- CaPdNiP2 [I-4m2], (100) surface, 8.0 Å film: HSE06 computed band gap 0.00 eV
- orthorhombic Sc3SiS2 [Immm], neutral H_i defect, 30-atom simulation cell, with respect to the elemental phases: WC (remark: doubtful: it includes the strain energy of another functional's geometry) defect formation energy 0.18 eV
- orthorhombic Ti3AlO [Cmcm]: PBEsol+DMFT largest lasting moment of a d shell in the paramagnet 0.180 μB, largest instantaneous moment of a d shell 1.631 μB, mass enhancement of the quasiparticles 1.244
- CrSb3S8 [R-3m], sheet, 1 layer: vdW-DF-C09 density of states within about 0.2 eV of the Fermi level 0.368 states/eV per atom, spin polarisation near the Fermi level -22.34 %, largest spin moment on one atom 1.762 μB
- Co11Cu3 [P-6m2]: HSE06 density of states within about 0.4 eV of the Fermi level 0.333 states/eV per atom, spin polarisation near the Fermi level -38.92 %, largest spin moment on one atom 2.078 μB
- Ca2Au2AsSb [P3m1], neutral Sb vacancy, 24-atom cell: PBEsol mean outward shift of the defect site's first shell of neighbours -0.843 Å, largest shift of a host atom 2.354 Å
- tetragonal Nb5Mo4Cu [P4/mmm], neutral Vac_Mo defect (8-fold site), supercell size: 40 atoms: r²SCAN mean outward shift of the defect site's first shell of neighbours -0.016 Å, largest shift of a host atom 0.032 Å
- trigonal Sc3PdGa5 [P31m], neutral Vac_Sc defect, supercell size: 27 atoms: r²SCAN density of states within about 0.4 eV of the Fermi level 0.335 states/eV per atom